{"formula": "orthorhombic CuSbTe", "sg": "Pnma", "case": "(1 0 0) facet, 12.8 Å thick layer", "xc": "HSE06", "conduction band minimum below the vacuum level [eV]": 3.87}
{"formula": "Ca2Ni3O8", "sg": "C2/m", "case": "(110) surface, 5.0 Å film", "xc": "HSE06", "conduction band minimum below the vacuum level [eV]": 4.37}
{"formula": "trigonal SrBi2O6", "sg": "P-31m", "case": "(11-20) facet, 8.4 Å thick layer", "xc": "HSE06@PBE", "conduction band minimum below the vacuum level [eV]": 5.95}
{"formula": "monoclinic Bi2Sb4STe8", "sg": "Cm", "case": "two-dimensional crystal, thickness of 2 layers", "xc": "LDA", "conduction band minimum below the vacuum level [eV]": 4.78}
{"formula": "tetragonal Sr3BeN2O", "sg": "P4/mmm", "case": "(1 1 0) facet, 5.3 Å thick layer", "xc": "r2SCAN", "conduction band minimum below the vacuum level [eV]": 1.59}
{"formula": "MgCd5Te6", "sg": "Cm", "case": "(010) surface, 6.9 Å film", "xc": "BLYP", "conduction band minimum below the vacuum level [eV]": 3.36}
{"formula": "monoclinic Hf2PtSe3Te3", "sg": "Cm", "case": "two-dimensional crystal, thickness of 2 layers", "xc": "vdW-DF2", "remark": "doubtful: the cells may differ in a second way, such as a distortion that only some of them made, so their differences needn't come from the stated change", "conduction band minimum below the vacuum level [eV]": 4.67}
{"formula": "LuScS2Br2", "case": "Se_Br center (next to 2 Lu) in a sheet, 1 of 12 replaced", "xc": "PBEsol", "conduction band minimum below the vacuum level [eV]": 6.28}
{"formula": "monoclinic SnPt3S8", "sg": "P2/m", "case": "two-dimensional crystal, 1-layer", "xc": "HSE06+D3", "conduction band minimum below the vacuum level [eV]": 4.43}
{"formula": "orthorhombic ordered In0.5Al0.5N", "sg": "Pna21", "case": "(0 1 0) facet, 10.0 Å thick layer", "xc": "HSE06", "conduction band minimum below the vacuum level [eV]": 3.74}
{"formula": "GaAl2As3", "sg": "Cmc21", "case": "(100) surface, 12.0 Å film", "xc": "LDA", "conduction band minimum below the vacuum level [eV]": 4.19}
{"formula": "Y5CN4", "sg": "R-3m", "case": "(11-20) surface, 6.9 Å film", "xc": "HISS", "remark": "doubtful", "conduction band minimum below the vacuum level [eV]": 2.30}
{"formula": "orthorhombic CsYbI3", "sg": "Pnma", "case": "(0 0 1) facet, 16.6 Å thick layer", "xc": "HSEsol", "remark": "4f levels left out", "conduction band minimum below the vacuum level [eV]": 2.32}
{"formula": "W2SnS4Se2", "case": "neutral Sn_Se center (8-fold site) in a sheet, supercell size: 27 atoms", "xc": "PBEsol", "remark": "doubtful", "conduction band minimum below the vacuum level [eV]": 4.96}
{"formula": "CdInPS", "sg": "R3m", "case": "(11-20) surface, 8.3 Å film", "xc": "r2SCAN", "conduction band minimum below the vacuum level [eV]": 3.97}
{"formula": "Sb2OSSe", "sg": "C2/m", "case": "sheet, 1 layer", "xc": "r2SCAN+D3(BJ)", "conduction band minimum below the vacuum level [eV]": 3.31}
{"formula": "orthorhombic MgVO3", "sg": "Cmcm", "case": "(1 1 0) facet, 4.7 Å thick layer", "xc": "N12-SX", "conduction band minimum below the vacuum level [eV]": 2.20}
{"formula": "Hf3TiS8", "sg": "R-3m", "case": "sheet, 3 layers", "xc": "HSE06+D3", "conduction band minimum below the vacuum level [eV]": 5.34}
{"formula": "monoclinic LiTlZnSe2", "sg": "C2/m", "case": "(0 1 0) facet, 8.3 Å thick layer", "xc": "PBEsol", "conduction band minimum below the vacuum level [eV]": 3.08}
{"formula": "orthorhombic RbKS", "sg": "Pnma", "case": "(0 1 0) facet, 9.9 Å thick layer", "xc": "HSE06", "conduction band minimum below the vacuum level [eV]": 1.14}
{"formula": "orthorhombic NaGaO2", "sg": "Pna21", "case": "(0 1 0) facet, 3.6 Å thick layer", "xc": "r2SCAN+rVV10", "conduction band minimum below the vacuum level [eV]": 2.92}
{"formula": "K2CuNbSe4", "sg": "Fddd", "case": "(010) surface, 16.7 Å film", "xc": "r2SCAN+rVV10", "conduction band minimum below the vacuum level [eV]": 3.57}
{"formula": "HBiSe2O6", "case": "neutral O vacancy (site 5 of 6) in a sheet, 30-atom cell", "xc": "HISS", "remark": "doubtful", "conduction band minimum below the vacuum level [eV]": 2.02}
{"formula": "PuOBr", "sg": "P4/nmm", "case": "(100) surface, 4.0 Å film", "xc": "PBEsol", "conduction band minimum below the vacuum level [eV]": 4.20}